Q: What does r2SCAN give for tetragonal SnNiHf10Sb4 [I422]?
A: The avg. Bader vol. (Hf) is 17.3 Å³, the avg. Bader vol. (Ni) is 19.3 Å³, the avg. Bader vol. (Sn) is 25.4 Å³ and the avg. Bader vol. (Sb) is 28.7 Å³.

Q: What does r2SCAN give for CaAg2SiS4 [I222]?
A: The elastic constant C44 is 13.4 GPa, the elastic constant C55 is 11.2 GPa and the elastic constant C66 is 15.4 GPa.

Task: estimate the r2SCAN result for orthorhombic In5Rh6Nb [Cmmm].
Answer: formation energy -0.52 eV/atom

Task: estimate the r2SCAN+rVV10 result for Ca3Br5Cl [Cmmm].
Answer: splitting of the top two valence bands 0.12 eV